CsCl-type RhIn, Cr_Rh, 1 in 16; PBEsol+SOC; average DOS within approximately ±0.4 eV of the Fermi level 0.513 states/eV per atom; net spin magnetisation per cell 2.599 μB; max. atomic spin moment ms 3.177 μB; highest atom-resolved orbital moment mL in absolute value 0.026 μB
trigonal NbWTe4 [P-3m1], Ta_W, 1 in 6; r2SCAN+rVV10+SOC; average DOS within approximately ±0.4 eV of the Fermi level 0.534 states/eV per atom